TlUO3 (Pm-3m) by r2SCAN -> net moment 0.00 μB/atom
Ge(SeO3)2 (P21/c) by r2SCANh -> net moment 0.00 μB/atom
Co4YGe6 (I-42m) by r2SCAN -> net moment 0.00 μB/atom
Cr2Ta2O11 (P21/m) by r2SCAN+U -> net moment 0.00 μB/atom
Zn4Rh (I4/m) by r2SCAN -> net moment 0.00 μB/atom
KMnC2O6 (P-1) by r2SCAN+U -> net moment 0.00 μB/atom
YBiO4 (P21/c) by r2SCANh -> net moment 0.00 μB/atom
Cu2HgIn2S5 (Cm) by HSE06 -> net moment 0.00 μB/atom
V2BiGdO8 (I-4m2) by HSE06 (remark: the magnetic order is undecided) -> net moment 0.58 μB/atom
Ca3AuGe3 (Pmmn) by r2SCAN -> net moment 0.00 μB/atom
PtMo5Nb6 (Immm) by r2SCAN -> net moment 0.00 μB/atom
antifluorite Na2O by r2SCANh -> net moment 0.00 μB/atom
Sc8C2N3 (C2/m) by r2SCAN -> net moment 0.19 μB/atom
V3O7 (C2/c) by r2SCAN+U (remark: the magnetic order is undecided) -> net moment 0.10 μB/atom
Ti2YN3 (I4/mmm) by r2SCAN -> net moment 0.00 μB/atom
Ti4CO5 (C2/m) by r2SCAN+rVV10 -> net moment 0.00 μB/atom
Bi5O7I (Ibca) by r2SCAN -> net moment 0.00 μB/atom
Hg4Te2SeS (I-42m) by r2SCAN+rVV10 -> net moment 0.00 μB/atom
WLuO4 (P2/c) by r2SCANh -> net moment 0.00 μB/atom
Be2Si2Sb3P (C2) by r2SCAN -> net moment 0.00 μB/atom
In4Pt3 (R-3m) by r2SCAN -> net moment 0.00 μB/atom
IrIn2O6 (P42/mnm) by r2SCAN -> net moment 0.00 μB/atom
Ba2CaCoCr2F14 (C2/c) by r2SCAN+U (remark: the magnetic order is undecided) -> net moment 0.15 μB/atom
PbCu2O2 (C2/c) by HSE06 -> net moment 0.00 μB/atom
Zn4CuPt3 (I4/mmm) by r2SCAN -> net moment 0.00 μB/atom
MgZn2O3 (Imm2) by r2SCAN -> net moment 0.00 μB/atom
VInO4-III by r2SCAN+rVV10 -> net moment 0.00 μB/atom
AlScO3 (P63cm) by HSE06 -> net moment 0.00 μB/atom
Nb8Li7O24 (P1) by r2SCAN (remark: the magnetic order is undecided) -> net moment 0.03 μB/atom
TcMo7 (P4/mmm) by r2SCAN -> net moment 0.00 μB/atom
AlScMgO4 (R3m) by r2SCAN+rVV10 -> net moment 0.00 μB/atom
RbF·H2O (Pnma) by HSE06 -> net moment 0.00 μB/atom